crystal & space group & case & method & remark & result \\
\hline
silicon–hydrogen bond cleavage by the OH⁻ ion in water for silicon modeled as a Si(SiH$_{3}$)$_{2}$(OH)-H cluster & - & 3 further explicit waters, etchant at 1 mol/L, associative path & ωB97M-V/SMD//B3LYP-D4 & this method missed its lab check; the change with temperature is unreliable; rough, as its top isn't a saddle & log10 of the reaction rate per bond in 1/s from the Eyring equation at 80 °C with 1 M etchant 5.2 \\
amorphous oxide with a metal composition of In:Ga:Zn = 5:1:3 & - & O atom (bonded to 2 In and 2 Zn; 3.07 Å from the defect) at interstitial H (charge +1; as a hydroxyl; nearest metals In at 2.5 Å, In at 2.6 Å, Zn at 2.6 Å, In at 2.7 Å and Zn at 2.7 Å) & r²SCAN & not checked against measurements; a learned potential made the glass; without the cell's charged background, about 0.2 eV higher per unit of positive charge; with the core hole its sign may differ & initial-state ΔBE(O 1s) vs. the O mean in the defect-free film 0.21 eV; initial-state O 1s core-level binding energy shift relative to the same atom in the defect-free structure -0.21 eV \\
4H-carborundum & - & Au at an interstitial site ($\mathrm{Au_{i}}$), 4H polytype, charge +1, on the Si site with 4 C at 1.89 to 1.90 Å, atom: C with 3 Si at 1.80 to 1.82 Å and 1 Au at 2.05 Å, 2.1 Å from the defect & PBEsol ΔSCF on r2SCAN geometries & such values missed their lab check & C 1s BE shift referenced to the same crystallographic site in the pristine host -0.51 eV; C 1s BE shift referenced to the mean over C sites in the pristine host -0.48 eV \\
layered hexagonal (held flat) AlN with Ca on 16.7% of the cation sites and Si on 16.7% of the cation sites & - & clamped to the wurtzite phase's (0001) plane at -1% biaxial strain, one quasi-random Al32Ca8Si8N48 cell & r2SCAN+rVV10 & not checked against measurements & energy referenced to the wurtzite film 536.4 meV per formula unit \\
protonolysis reaction WOF$_{2}$I$_{2}$(g) + HI(g) → WOFI$_{3}$(g) + HF(g) & - & - & PW6B95-D3(BJ)//ωB97X-D3(BJ) & the same calculation in ωB97M-V missed its lab check on activation energies & enthalpy of activation at 298 K (singlet pathway, from separated reactants) 59.1 kJ mol⁻¹ \\
amorphous oxide with a metal composition of In:Ga:Zn = 10:1:1 & - & O atom (neighbours In at 2.05 Å (which has 5 O), In at 2.10 Å (5 O), In at 2.11 Å (6 O)), defect-free, quenched sample 5, 1 eV broadening, energy scale calibrated to ZnO's measured peak & r2SCAN with half a core hole & not checked against measurements; a learned potential made the glass & O K-edge XAS peak cross-section (1st of 3 peaks) 1.07 Mb; maximum cross-section σ$_{max}$ of O K-edge absorption peak 2 of 3 0.93 Mb; oxygen K-edge X-ray absorption cross section at peak 3 of 3 0.83 Mb \\
intermediate of the gas-phase ligand exchange NiH(tmeda)Cl + BH3 → NiH2(tmeda) + BH2Cl & - & triplet, with both the old and the new bonds; tmeda: tetramethylethylenediamine & PBE0-D3(BJ)//ωB97X-D3(BJ) & not checked against measurements; a ground state's spin is unsure & 298 K enthalpy referenced to the isolated reactants -101.6 kJ mol⁻¹ \\
an As vacancy with added Cl near the interface of Al2O3 on cation-terminated In0.5Ga0.5As(001) & - & 2.0 Å into the In0.5Ga0.5As from interface 1, the upper cation-terminated (001) face of In0.5Ga0.5As against Al2O3 & HSE06 & one site in one model; includes a wider rearrangement of the stack; not checked against measurements & binding energy with respect to atomic Cl (positive = exothermic binding), q = +1 → +1 2.68 eV; binding energy with respect to atomic Cl (positive = exothermic binding), q = 0 → 0 3.05 eV; energy cost of removing the bound Cl as a free atom with the Fermi energy at the valence band edge E$_{v}$ of In$_{0.5}$Ga$_{0.5}$As 3.56 eV; Cl binding energy E$_{b}$ (free-atom reference, positive if bound, E$_{F}$ at In$_{0.5}$Ga$_{0.5}$As midgap) 3.30 eV; binding energy relative to an isolated Cl atom with the Fermi level at the conduction band minimum of In$_{0.5}$Ga$_{0.5}$As (positive = bound) 3.04 eV \\
magnesium at the coincidence-lattice interface of molybdenum (110) with the nitrogen-terminated (0001) face of WC-type TaN & - & one solute atom per 1.05 nm², matched at 15:14 surface cells, rotated by 0.4°, TaN strained by 1.4% and -0.7% & r²SCAN & this method missed its lab check; an idealized interface, with no sites tried inside the TaN; the fracture surfaces are metastable & Rice-Wang change in cleavage work per impurity atom (negative when embrittling), impurity left on the Mo side of the cleaved interface -0.65 eV; segregation-induced change in ideal work of fracture per unit area, solute ending up on the Mo fracture surface -0.10 J m⁻² \\
gaseous Hf(NCO)2 & - & name: bis(isocyanato)hafnium & binary-encounter-Bethe (BEB) theory on G0W0 levels//ωB97X-D3(BJ) & not checked against measurements & electron-impact ionization rate constant (Maxwellian EEDF, T$_{e}$ = 2 eV) 9.7e-16 m³/s; electron-impact ionization rate constant (Maxwellian EEDF, T$_{e}$ = 3 eV) 5.2e-15 m³/s; electron-impact ionization rate constant (Maxwellian EEDF, T$_{e}$ = 5 eV) 2.5e-14 m³/s; electron-impact ionization rate constant (Maxwellian EEDF, T$_{e}$ = 10 eV) 1.1e-13 m³/s \\
missing Ga atom near the Al$_{2}$O$_{3}$/Ga-terminated GaAs(001) interface & - & 0.8 Å into the GaAs from interface 1, the upper cation-terminated (001) face of GaAs against Al2O3, at a site bonded to 2 As + 2 O & HSE06 & one site in one model & total spin magnetisation in charge state -3 0.00 μB; smallest O-O interatomic distance across the vacant site (charge state -3) 2.94 Å \\
W_Si substitutional defect at the (011) twin boundary of MnP-type NiSi & - & 3.01 solute atoms per nm² & r2SCAN + Landauer transport & this method missed its lab check on pure metals' clean boundaries; the solute changed the boundary's structure; may not be converged & added area-specific resistance vs. the undoped boundary 1.15 fΩ m²; resistance-area product 2.99 fΩ m²; mean electron reflection probability 62.8 %; G/A (Landauer) 0.2098 ×10¹⁵ S/m² \\
GeO$_{2}$ glass & - & reaction Ge-O + NH3 → Ge-NH2 + H-O of one molecule with one Ge-O bond, at one 1.77 Å bond picked for a low transition state, with the attacked Ge bonded to 4 O, and the leaving O to 2 Ge at an angle of 114° to the bond & PBE0-D3(BJ) on r2SCAN+rVV10 geometries & the same calculation in r2SCAN+rVV10 missed its lab check on reaction energies; a learned potential made the glass & E(product) − E(empty glass) − E(free molecule) -0.65 eV \\
tetragonal SrTiO3 & I4/mcm & Ag on Ti's site, net spin 2 μB at charge -1 and 1 μB at charge -2 & DD-r2SCAN + one-dimensional multiphonon theory with HSE06 coupling & depends on the cell's size; may include a distortion of the host itself; other routes probably dominate; depends on where the coupling is taken; such values missed their lab check badly, and real capture can be far faster & hole-capture cross section of the -2 charge state at 300 K, direct multiphonon process 8e-18 cm² \\
outward diffusion of O at the Si-terminated tetragonal WSi2(112) surface & - & the most weakly bound atom of an adsorbed layer of 4.8 O atoms/nm² (4 per cell), with the others left on the surface, from its most stable site 2.15 to 4.3 Å deep to that up to 2.15 Å deep & RPBE + harmonic transition-state theory on rescaled rev-vdW-DF2 geometries and vibrations & not checked against measurements; a lower route may have been missed & log10 of the rate coefficient in 1/s at 200 °C 5.6; log10 of the rate coefficient in 1/s at 300 °C 7.0; log10 of the rate coefficient in 1/s at 400 °C 7.9 \\
diamond-cubic germanium & - & F–vacancy complex ($\mathrm{F_{i}}$–$\mathrm{V_{Ge}}$), at the measured lattice, charge 0, spin 1/2, about Cs symmetry, nucleus: Ge with 4 Ge at 2.43 to 2.45 Å, 2.43 Å from the atom with the most spin & r2SCAN on HSE06 geometries & sensitive to the k-mesh; the isotropic part lacks core polarization & isotropic component of the germanium-73 hyperfine tensor -11.3 MHz; ⁷³Ge anisotropic hf coupling A$_{aniso}$ (A∥ = A$_{iso}$ + 2A_aniso) -2.44 MHz \\